{"compound": "HfO₂:La,Nb (6.25 and 6.25 cat%, respectively) in the monoclinic P21/c phase", "system": "fully relaxed, single Hf₂₈La₂Nb₂O₆₄ SQS", "method": "DFT-HSE06", "mean static permittivity (at fixed strain)": 19.3, "lowest principal static permittivity (at fixed strain)": 15.7, "middle principal static permittivity (at fixed strain)": 20.0, "highest principal static permittivity (at fixed strain)": 22.3}
{"compound": "aqueous cleavage of the Si-N bond of Si(NH2)3-NH2 (a cluster model of silicon nitride) by H2O2 (keeping its O-O bond)", "system": "3 extra explicit H2O, [etchant] = 1 M, associative pathway", "method": "ωB97M-V/SMD//B3LYP-D4", "remark": "this method missed its lab check; ωB97M-V's Si-N barriers are far below those from measured etch rates", "gas-phase electronic part of the Gibbs energy barrier at 25 °C [kJ/mol]": -29.5, "continuum solvation part of the Gibbs energy barrier at 25 °C [kJ/mol]": 24.1, "zero-point part of the Gibbs energy barrier at 25 °C [kJ/mol]": 7.2, "thermal enthalpy part of the Gibbs energy barrier at 25 °C [kJ/mol]": 0.2, "entropic (-TΔS) part of the Gibbs energy barrier at 25 °C [kJ/mol]": 49.1}
{"compound": "LiTaO₃", "space_group": "#161", "system": "structure type LiNbO₃, shear plane (112̄0), shear direction [11̄00], other σ_ij = 0", "method": "DFT-r2SCAN", "remark": "past the first instability in r2SCAN", "distance between the Ta-O neighbours that the load stretches most (at 17.5% shear strain) [Å]": 2.470, "distance between the Ta-O neighbours that the load stretches most (at 18.4% shear strain) [Å]": 2.532, "distance between the Ta-O neighbours that the load stretches most (at 19.2% shear strain) [Å]": 2.614, "distance between the Ta-O neighbours that the load stretches most (at 21% shear strain) [Å]": 3.015}
{"compound": "gas-phase electron-impact dissociative ionization TiH + e⁻ → H⁺ + Ti + 2e⁻", "method": "r2SCAN-D4//ωB97X-D3(BJ)", "remark": "not checked against measurements; a ground state's spin is unsure", "thermochemical threshold energy at 0 K [eV]": 16.59}
{"compound": "gas-phase ion-pair formation e⁻ + ZnEt(NHMe) → ZnEt⁻ + NHMe⁺ (rearranged) + e⁻", "method": "B2GP-PLYP-D3(BJ)//ωB97X-D3(BJ)", "remark": "not checked against measurements", "thermochemical threshold energy at 0 K [eV]": 8.40}
{"compound": "RhAl", "space_group": "#221", "system": "carbon interstitial, lowest-energy site, C coordinated by 2 Al and 4 Rh, C from CH₄ with H₂ as by-product", "method": "RPBE on rescaled r2SCAN geometries", "remark": "not checked against measurements", "solution energy (without zero-point energy) [eV]": 5.47, "solution energy (with zero-point energy from r2SCAN) [eV]": 4.95}
{"compound": "acetylacetonate (acac) adlayer on Mo(110)", "system": "1.75 nm² cell, acac: acetylacetonate", "method": "optB88-vdW//rev-vdW-DF2", "remark": "not checked against measurements; a forced packing, past saturation", "mean formation energy per adsorbate (3.4 per nm², against CH4(g), H2O(g) and H2(g)) [eV]": 2.78, "mean formation energy per adsorbate (4.0 per nm², against CH4(g), H2O(g) and H2(g)) [eV]": 3.25, "mean formation energy per adsorbate (4.6 per nm², against CH4(g), H2O(g) and H2(g)) [eV]": 3.77}
{"compound": "Rh(C2H4)2Cp adsorbed on Rh(111) precovered with 3.8 NH per nm²", "system": "slab area 1.57 × 10⁻¹⁴ cm² per cell", "method": "rev-vdW-DF2", "shortest bond from adsorbate C to surface Rh [Å]": 2.17, "longest Rh-C bond length within the adsorbate [Å]": 2.53, "longest C-C bond length within the adsorbate [Å]": 1.49}
{"compound": "Ir", "space_group": "#225", "system": "freestanding 0.67 nm thick membrane with (111) surface orientation, made, 3 atomic layers thick, top surface covered by an ordered oxygen overlayer at 7.8 atoms nm⁻²", "method": "DFT-r2SCAN", "remark": "magnetic here, unlike the bulk, perhaps spuriously; functionals differ widely on its moments", "density of states at the Fermi level (per atom of the conductor) [states/(eV atom)]": 1.29}
{"compound": "unsupported (1̄01) nanosheet comprising 8 cationic layers of m-Hf₀.₅Zr₀.₅O₂ (P21/c)", "system": "ordering: alternating Hf/Zr planes, surface substitution: O → 2 F, substitutions per face per cell: 2, cell area: 35 Å²", "method": "one-shot HSE06 on r2SCAN+rVV10 orbitals and geometries", "remark": "this method missed its lab check; the k-mesh can miss a band edge", "ionisation energy (from the bulk band edge, mean of both faces) [eV]": 9.94}
{"compound": "tetragonal P42/nmc HfO₂ co-doped with Nb on 6.25% of cation sites and N on 3.12% of anion sites", "system": "fully relaxed, single Hf₃₀Nb₂O₆₂N₂ SQS", "method": "DFT-PBEsol", "remark": "not checked against measurements; the tetragonal cell has distorted in this method", "shortest edge of the pseudocubic cell [Å]": 5.049, "middle edge of the pseudocubic cell [Å]": 5.080, "longest edge of the pseudocubic cell [Å]": 5.177}
{"compound": "surface step Mo(CO)(ads) → Mo(ads) + CO(ads) on Mo₅Si₃(110) with Si termination", "method": "harmonic transition-state theory on optB88-vdW//rev-vdW-DF2", "remark": "the same calculation in rev-vdW-DF2 missed its lab check on barriers", "log10 of the forward rate constant in s⁻¹ (200 °C)": -0.6, "log10 of the forward rate constant in s⁻¹ (300 °C)": 1.8, "log10 of the forward rate constant in s⁻¹ (400 °C)": 3.6, "log10 of the backward rate constant in s⁻¹ (300 °C, per site at unit coverages)": 7.6}
{"compound": "F⁻-induced Si-O bond rupture with NH₄⁺ present in the Si(OSiH₃)₂F-OSiH₃ cluster model of SiO₂ in aqueous media", "system": "associative reaction path, 1 M etchant as a preformed complex, 3 added explicit waters", "method": "LC-ωPBE-D3(BJ)/SMD//B3LYP-D4", "remark": "this method missed its lab check; the change with temperature is unreliable", "log10 of the Eyring rate per bond in s⁻¹ (80 °C, 1 mol/L of preassociated etchant)": 0.3}
{"compound": "amorphous Ga2O3", "system": "O atom (of a hydroxyl; neighbours Ga at 1.96 Å (which has 4 O), Ga at 2.15 Å (6 O), Ga at 2.25 Å (5 O); H at 0.979 Å; 0.98 Å from the defect) at interstitial H (charge +1; as a hydroxyl; nearest metals Ga at 2.5 Å, Ga at 2.7 Å, Ga at 2.8 Å, Ga at 2.8 Å and Ga at 2.8 Å)", "method": "HSE06 on r2SCAN geometries", "remark": "such values missed their lab check; a learned potential made the glass", "quadrupole coupling C_Q of ¹⁷O [MHz]": -5.31, "field-gradient asymmetry η": 0.51}
{"compound": "uncovered (111) face of CoSi₂ with a terminal silicon–cobalt–silicon trilayer", "system": "C atom (bonded to H and 2 C, and to Si and Co of the surface; one of 6 alike) of intact adsorbed benzene, surface coverage 0.91 nm⁻²", "method": "r2SCAN on r2SCAN+rVV10 geometries", "Bader charge of C (ground state) [e]": -0.39, "Bader charge of C (with the core hole, counting its charge) [e]": -1.22, "adsorbate's gain of Bader electrons with the core hole (which overstates the charge transfer)": 0.87}
{"compound": "single Cu adatom on clean InP(110)", "method": "r2SCAN+rVV10", "remark": "this method missed its lab check on metal adatoms", "adsorption energy from the free atom (negative if bound) [eV]": -2.617}